Simulation summary

crystal & space group & system & functional & remark & result \\
\hline
FePt$_{3}$Ni$_{4}$ & Immm, orthorhombic & - & PBEsol+SOC & - & density of electronic states g(E) within roughly 0.2 eV on either side of the Fermi level 1.171 states/eV per atom; largest single-site spin moment (m$_{max}$) 3.035 Bohr magnetons; max. abs. orbital moment on a single atom 0.090 Bohr magnetons \\
Nb$_{2}$Sn & I4/mmm, tetragonal & - & r2SCAN+SOC & - & density of electronic states g(E) within roughly 0.2 eV on either side of the Fermi level 0.437 states/eV per atom; average band velocity magnitude at E$_{F}$ 4.664 10⁵ m/s \\
MgSc3Ru2 & P4/mmm & (110) surface, 9.1 Å film & HISS & doubtful & density of electronic states g(E) within roughly 0.2 eV on either side of the Fermi level 0.499 states/eV per atom \\
W$_{6}$Mo & I4/mmm, tetragonal & (001)-oriented surface, 11.0 Å film & WC & - & density of electronic states g(E) within roughly 0.2 eV on either side of the Fermi level 0.824 states/eV per atom \\
V$_{5}$MnRu$_{4}$ & P4/mmm, tetragonal & - & r2SCAN+rVV10 & - & density of electronic states g(E) within roughly 0.2 eV on either side of the Fermi level 1.263 states/eV per atom \\
Pd$_{2}$Ni & C2/m, monoclinic & (100)-oriented surface, 9.8 Å film & r2SCAN & - & density of electronic states g(E) within roughly 0.2 eV on either side of the Fermi level 0.905 states/eV per atom; near-E$_{F}$ spin polarization -67.00 %; largest single-site spin moment (m$_{max}$) 1.093 Bohr magnetons \\
ZrAgAl & - & slab model of the (001) surface, about 11 Å thick (on the ordered crystal's own axes), with Cu for the outermost Ag & HSE06 & - & density of electronic states g(E) within roughly 0.2 eV on either side of the Fermi level 0.389 states/eV per atom \\
Co$_{2}$Pt & - & slab model of the (001) surface, about 11 Å thick & r2SCAN & - & density of electronic states g(E) within roughly 0.2 eV on either side of the Fermi level 0.835 states/eV per atom; largest single-site spin moment (m$_{max}$) 2.127 Bohr magnetons \\
Pd$_{2}$Ga$_{2}$Al & - & slab model of the (10$\bar{1}$0) surface, about 11 Å thick (on the ordered crystal's own axes), with Sn for the outermost Ga & HSE06 & - & density of electronic states g(E) within roughly 0.2 eV on either side of the Fermi level 0.342 states/eV per atom \\
MgAg$_{8}$Sn$_{2}$ & C2/m, monoclinic & (110)-oriented surface, 3.9 Å film & r2SCAN+rVV10 & - & density of electronic states g(E) within roughly 0.2 eV on either side of the Fermi level 0.395 states/eV per atom \\
RuIr$_{8}$ & - & slab model of the (110) surface, about 12 Å thick ({100} on the underlying cubic axes) & PBEsol & - & density of electronic states g(E) within roughly 0.2 eV on either side of the Fermi level 0.980 states/eV per atom \\
YAg2In & Fm-3m & (110) surface, 7.3 Å film & MS-PBEl & - & density of electronic states g(E) within roughly 0.2 eV on either side of the Fermi level 0.590 states/eV per atom \\
Hf$_{6}$Sn$_{2}$Ge & - & slab model of the (10$\bar{1}$0) surface, about 13 Å thick (on the ordered crystal's own axes), with Zn for the outermost Sn & r2SCAN & - & density of electronic states g(E) within roughly 0.2 eV on either side of the Fermi level 0.973 states/eV per atom \\
Hf$_{5}$Te$_{4}$ & I4/m, tetragonal & (110)-oriented surface, 22.5 Å film & r2SCAN & - & density of electronic states g(E) within roughly 0.2 eV on either side of the Fermi level 0.501 states/eV per atom \\
ScZr$_{2}$Fe & Pnma, orthorhombic & (110)-oriented surface, 7.7 Å film & HSE03 & - & density of electronic states g(E) within roughly 0.2 eV on either side of the Fermi level 0.832 states/eV per atom \\
Y$_{4}$ScS$_{4}$ & I4/m, tetragonal & - & LDA & - & density of electronic states g(E) within roughly 0.2 eV on either side of the Fermi level 0.634 states/eV per atom \\
TaW$_{2}$Mo & - & slab model of the (010) surface, about 11 Å thick (on the ordered crystal's own axes), with Ru for the outermost Mo & r2SCAN & - & density of electronic states g(E) within roughly 0.2 eV on either side of the Fermi level 0.560 states/eV per atom \\
Ag$_{2}$TcBr$_{6}$ & R$\bar{3}$, rhombohedral & - & r2SCAN+rVV10 & - & density of electronic states g(E) within roughly 0.2 eV on either side of the Fermi level 1.052 states/eV per atom \\
Pd$_{8}$AuIn$_{2}$ & C2/m, monoclinic & (110)-oriented surface, 7.7 Å film & SG4 & - & density of electronic states g(E) within roughly 0.2 eV on either side of the Fermi level 0.661 states/eV per atom \\
Sc$_{5}$Si$_{3}$ & I4/mcm, tetragonal & (101)-oriented surface, 7.1 Å film & r2SCAN+rVV10 & - & density of electronic states g(E) within roughly 0.2 eV on either side of the Fermi level 0.964 states/eV per atom \\
Rh4NiZn & C2/m & (010) surface, 7.9 Å film & LDA & - & density of electronic states g(E) within roughly 0.2 eV on either side of the Fermi level 1.726 states/eV per atom \\
hexagonal Cu₄ScLa & No. 191 & - & HSE06 & - & density of electronic states g(E) within roughly 0.2 eV on either side of the Fermi level 0.571 states/eV per atom \\
Ti$_{5}$WRu$_{4}$ & P4/mmm, tetragonal & (101)-oriented surface, 9.0 Å film & optB88-vdW & - & density of electronic states g(E) within roughly 0.2 eV on either side of the Fermi level 0.667 states/eV per atom \\
YAuAgIn & F-43m & (110) surface, 4.9 Å film & r2SCAN & - & density of electronic states g(E) within roughly 0.2 eV on either side of the Fermi level 0.532 states/eV per atom \\
Ir$_{3}$Zn$_{2}$ & R$\bar{3}$m, rhombohedral & - & r2SCAN & - & density of electronic states g(E) within roughly 0.2 eV on either side of the Fermi level 0.555 states/eV per atom \\
Pt$_{3}$Ag$_{2}$ & R$\bar{3}$m, rhombohedral & (0001)-oriented surface, 11.7 Å film & r2SCAN+SOC & - & density of electronic states g(E) within roughly 0.2 eV on either side of the Fermi level 0.508 states/eV per atom \\
LaIrAl$_{3}$ & - & slab model of the (100) surface, about 9 Å thick, with Ga for the outermost Al & HSE06 & doubtful & density of electronic states g(E) within roughly 0.2 eV on either side of the Fermi level 0.475 states/eV per atom \\
Cs$_{4}$CaF$_{5}$ & I4/m, tetragonal & - & r2SCAN+SOC & - & density of electronic states g(E) within roughly 0.2 eV on either side of the Fermi level 0.150 states/eV per atom \\
SrLaAu$_{3}$ & Cmcm, orthorhombic & - & vdW-DF3-opt1 & - & density of electronic states g(E) within roughly 0.2 eV on either side of the Fermi level 0.531 states/eV per atom \\
Y$_{2}$RuNi & Fm$\bar{3}$m, cubic & (110)-oriented surface, 9.5 Å film & HSEsol & doubtful & density of electronic states g(E) within roughly 0.2 eV on either side of the Fermi level 0.561 states/eV per atom \\
TaSnPtS$_{6}$ & Cm, monoclinic & atomically thin sheet, 1 layer & optB86b-vdW & - & density of electronic states g(E) within roughly 0.2 eV on either side of the Fermi level 0.398 states/eV per atom \\
MgSc$_{2}$Hf & R$\bar{3}$m, rhombohedral & (10$\bar{1}$0)-oriented surface, 5.5 Å film & HSE12 & - & density of electronic states g(E) within roughly 0.2 eV on either side of the Fermi level 0.718 states/eV per atom \\